Computed values

formula & space group & system & functional & result \\
\hline
hexagonal TaNbC₂ & P-6m2 & Mn-for-Nb substitution (MnNb), 1 in 8 & r2SCAN+rVV10 & density of states within about 0.4 eV of the Fermi energy 0.349 states/eV per atom; spin polarization P close to the Fermi level 1.67 %; total magnetization of the cell 4.428 μ_B; largest local magnetic moment (spin contribution) 3.499 μ_B \\
tetragonal Fe₂Pt₂PdNi₃ & P4mm & neutral Ni on the Pt site (NiPt), 32-atom cell & GGA-PBEsol & density of states within about 0.4 eV of the Fermi energy 0.969 states/eV per atom; spin polarization P close to the Fermi level -56.78 %; total magnetization of the cell 36.99 μ_B; largest local magnetic moment (spin contribution) 3.137 μ_B \\
Ca3Ga4Al2 & C2/m & - & HISS & density of states within about 0.4 eV of the Fermi energy 0.291 states/eV per atom \\
hexagonal Mg₂NiAl₃ & P6₃/mmc & neutral missing Al atom (VAl), 36-atom cell & HSE12 & density of states within about 0.4 eV of the Fermi energy 0.248 states/eV per atom \\
Ti5Ge2Sb & I4/mcm & - & HISS & density of states within about 0.4 eV of the Fermi energy 0.646 states/eV per atom \\
monoclinic Y₅Ir₃ & Cc & Ca-for-Y substitution (CaY) (5-fold site), 1 in 20 & r²SCAN & density of states within about 0.4 eV of the Fermi energy 0.627 states/eV per atom \\
orthorhombic TaNbFe₂B₂ & Amm2 & - & r²SCAN & density of states within about 0.4 eV of the Fermi energy 0.340 states/eV per atom; spin polarization P close to the Fermi level -14.86 %; largest local magnetic moment (spin contribution) 2.622 μ_B \\
cubic MgYCu₄ & F-43m & neutral Y on the Mg site (YMg), 24-atom cell & DFT-LDA & density of states within about 0.4 eV of the Fermi energy 0.542 states/eV per atom \\
monoclinic PdNb₂S₆ & C2/m & P-for-S substitution (PS) (site 1 of 3), 1 in 18 & HSEsol & density of states within about 0.4 eV of the Fermi energy 0.094 states/eV per atom \\
ZrTiMoCu & F-43m & neutral Ti-on-Mo antisite, 32-atom cell & r²SCAN & density of states within about 0.4 eV of the Fermi energy 0.786 states/eV per atom \\
tetragonal TaCo₄ & I4/m & - & MS0 & density of states within about 0.4 eV of the Fermi energy 0.730 states/eV per atom; spin polarization P close to the Fermi level -44.18 %; largest local magnetic moment (spin contribution) 1.523 μ_B \\
trigonal HfTiP & P31m & Mn-for-Hf substitution (MnHf), 1 in 9 & HSE12s & density of states within about 0.4 eV of the Fermi energy 0.461 states/eV per atom; spin polarization P close to the Fermi level -4.75 %; total magnetization of the cell 3.467 μ_B; largest local magnetic moment (spin contribution) 4.363 μ_B \\